First-principles data

Q: What does DFT-r2SCAN give for a neutral N vacancy defect (VN) (site 2 of 2) in Ga4N3P (Pmn2_1, orthorhombic) (32-atom cell)?
A: The mean outward displacement of first-shell atoms from the defect site is -0.016 angstrom and the largest host-atom relaxation distance is 0.267 angstrom.

Q: What does DFT-PBEsol give for a neutral Mn vacancy defect (VMn) in Ni4Fe3Mn (P2/m, monoclinic) (32-atom cell)?
A: The mean outward displacement of first-shell atoms from the defect site is -0.033 angstrom and the largest host-atom relaxation distance is 0.199 angstrom.

Task: estimate the DFT-r2SCAN result for neutral antisite Si on the Cu sublattice (SiCu) (next to 2 Cu and 1 Si) in Cu4Ca3Si2 (C2/m, monoclinic) (27-atom cell).
Answer: mean outward displacement of first-shell atoms from the defect site -0.061 angstrom and largest host-atom relaxation distance 0.096 angstrom

Q: What does DFT-r2SCAN give for a neutral Te vacancy defect (VTe) (site 2 of 2) in Mo6CaTe6 (P-6, hexagonal) (26-atom cell)?
A: The mean outward displacement of first-shell atoms from the defect site is 0.007 angstrom and the largest host-atom relaxation distance is 0.223 angstrom.

Task: estimate the DFT-r2SCAN result for a neutral Pt vacancy defect (VPt) (site 2 of 3) in Sn3ZnPt4Ca2 (P-4m2, tetragonal) (30-atom cell).
Answer: mean outward displacement of first-shell atoms from the defect site -0.279 angstrom and largest host-atom relaxation distance 0.295 angstrom

Task: estimate the DFT-r2SCAN result for neutral antisite Te on the Ca sublattice (TeCa) in Y2CaTe3 (P-3m1, trigonal) (24-atom cell).
Answer: mean outward displacement of first-shell atoms from the defect site 0.240 angstrom and largest host-atom relaxation distance 0.569 angstrom

Task: estimate the DFT-PBEsol result for neutral antisite Se on the Bi sublattice (SeBi) in Bi2MnSe4 (I4_1/amd, tetragonal) (28-atom cell).
Answer: mean outward displacement of first-shell atoms from the defect site -0.115 angstrom and largest host-atom relaxation distance 0.265 angstrom

Q: What does DFT-r2SCAN give for neutral antisite Ti on the Pd sublattice (TiPd) in Al8PdTi2 (P4/mmm, tetragonal) (44-atom cell)?
A: The mean outward displacement of first-shell atoms from the defect site is 0.025 angstrom and the largest host-atom relaxation distance is 0.040 angstrom.